According to optB88-vdW//rev-vdW-DF2, the surface reaction NbBr5_ad → NbBr4_ad + Br_ad on Si-terminated NbSi2(10-12) in the presence of 7.8 coadsorbed Cl per nm² (simulation cell of 1.53 nm² in the surface plane) (remark: the same calculation in rev-vdW-DF2 missed its lab check on clean surfaces' barriers; the surface itself rearranges; an adsorbed state may be short-lived; the layer has a lower arrangement that the search missed; the layer rearranges into a higher form than its reference, and a lower one may exist) has an activation barrier relative to the adsorbed reactant of 0.59 eV.

At the RPBE//rev-vdW-DF2 level, the bond-breaking step IrCl(CO)3* → Ir(CO)3* + chlorine adatom on iridium (111) with a preadsorbed CO density of 5.8 nm⁻² (simulation cell of 1.03 nm² in the surface plane) (remark: the layer rearranges into a higher form than its reference, and a lower one may exist) shows an activation barrier relative to the adsorbed reactant of 0.13 eV, an Ea,app (from the gas-phase reactant) of 0.21 eV and a transition-state energy relative to that on the clean surface, both referenced to the gas phase of 1.66 eV.

At the rev-vdW-DF2 level, CH2N* → CH2* + N*, Al/Cu-terminated η2-CuAl(001), axes b < c < a (remark: this method missed its lab check; a structure isn't fully relaxed) shows an activation barrier relative to the adsorbed reactant of 1.91 eV.

According to optB88-vdW//rev-vdW-DF2, H atom transfer from adsorbed CH3NH to the Al-terminated NiAl(100) surface, leaving CH3N* (remark: the same calculation in rev-vdW-DF2 missed its lab check) has an activation barrier relative to the adsorbed reactant of 1.15 eV.